| Crystal | Space group | Case | Method | Remark | Result |
|---|---|---|---|---|---|
| Sr4Pd6Zn2Al7Ga | I-42m | - | PET-OMat-S (machine-learned potential) | - | transverse wave speed cT in a polycrystalline solid 1.674 km/s; Debye temperature from elastic wave velocities 205.5 K |
| YNiIn | P31m | Ti_Y, 1 of 9 replaced | r²SCAN+SOC | doubtful: it includes the strain energy of another functional's geometry | ΔE_sub 1.0 eV |
| V4CrIr5 | P4/mmm | (101)-oriented surface, film 10.7 angstroms in thickness | r²SCAN-L | - | density of states within about 0.2 eV of the Fermi energy 0.981 states/eV per atom |
| Zr3Ta2AlC2 | P3m1 | neutral Va_Zr (site 3 of 3), 32-atom cell, μi = μi(pure element) | TM | doubtful: it includes the strain energy of another functional's geometry | E_f 4.9 eV |
| Ti3Rh2Pd | P4/mmm | (110) surface, 4.1 Å film | r²SCAN | - | average nearest-neighbor distance ⟨dNN⟩ 2.558 Å; slab thickness between the outermost nuclei 2.218 Å; smallest interatomic separation 2.524 Å |
| Ti5Al2N3 | R-3m | Zr substituting for Ti (site 2 of 3), 1 in 20 | HSE06 | - | ΔE_sub 0.6 eV |
| Ge5S2Se2Te | R3m | (11-20) surface, 5.9 Å film | HSE06 | - | average nearest-neighbor distance ⟨dNN⟩ 2.413 Å; slab thickness between the outermost nuclei 4.182 Å; smallest interatomic separation 2.179 Å |
| WRu3Ge4 | R3 | neutral Ge_W, 32-atom cell, μi = μi(pure element) | AM05 | doubtful: it includes the strain energy of another functional's geometry | E_f 1.0 eV |
| CrMoRu6Al4 | Amm2 | - | OFR2 | - | formation energy per atom -0.5 eV/atom |
| Pb6S2Se3Te | P-3m1 | neutral S_i, 36-atom cell, μi = μi(pure element) | PBEsol | - | E_f 1.3 eV |
| Ga5AlN4P2 | R3 | neutral Va_P (next to 1 Al and 3 Ga), 24-site supercell | HSE06 | doubtful: the moment doesn't fit the electron count, so bands are partly filled on this k-mesh | calculated widest gap in the density of states around EF 1.477 eV; calculated occupied-unoccupied gap 0.000 eV; total magnetization of the cell 0.556 μ_B; maximum local spin moment 0.043 μ_B |
| delta-Pd2Al3 | - | (10-10)-oriented surface, film 18.2 angstroms in thickness | r²SCAN | - | density of states within about 0.2 eV of the Fermi energy 0.262 states/eV per atom |
| Cd2Hg2SSe3 | Amm2 | - | r²SCAN | - | crystal density 6.543 g/cm3; average nearest-neighbor distance ⟨dNN⟩ 2.615 Å; cell length a 4.321 Å; unit cell dimension b 8.644 Å; c-axis length 12.16 Å; average distance from Cd to its 4 nearest neighbors 2.631 Å |
| MgVGe | P4/nmm | neutral Ge_i, 24-atom cell, μi = μi(pure element) | PET-OMAD-S (machine-learned potential) | - | E_f 2.8 eV |
| Sc4SbTe3 | Cmmm | neutral Va_Sc (next to 1 Sb and 5 Te), 32-atom cell, μi = μi(pure element) | HSE06 | doubtful: it includes the strain energy of another functional's geometry | E_f 0.0 eV |
| ZrS2I2 | - | two-dimensional structure | r²SCAN+rVV10 | - | valence band maximum below the vacuum level 6.4 eV |
| Zr2IrPt3Si4 | P-4m2 | neutral Si_i, 40-atom cell, μi = μi(pure element) | PBEsol | - | E_f 3.2 eV |
| scheelite-type AgReO4 | - | - | mBJ | - | calculated widest gap in the density of states around EF 2.320 eV; calculated occupied-unoccupied gap 2.320 eV |
| BaSr3Cu2 | C2/m | - | r²SCAN | - | cell length a 19.35 Å; unit cell dimension b 4.389 Å; c-axis length 14.13 Å |
| Nb2Ni9Cu | P4/mmm | Au_Cu, 1 of 4 replaced | rMS-RPBEl | doubtful: it includes the strain energy of another functional's geometry | ΔE_sub 0.1 eV |
| ZrNiSi | P4/nmm | (001) surface, 19.0 Å film | r²SCAN | - | surface formation energy 1.8 J m-2 |
| PtNiO2 | R-3m | (11-20)-oriented surface, film 5.7 angstroms in thickness | HSE06 | not the ground state | calculated electronic band gap 0.0 eV |
| Fe3Ge | Fm-3m | Cu substituting for Fe (next to 8 Fe), 16.7% Cu | PBEsol | - | cell length a 5.639 Å; average nearest-neighbor distance at the 8-coordinate dopant site 2.444 Å; atomic volume change ΔΩ/Ω0 0.392 % |
| Ga6PAs5 | Pmm2 | Fe_Ga (site 1 of 4), 1 of 24 replaced | r²SCAN | - | total magnetization of the cell 5 μ_B; maximum local spin moment 3.559 μ_B |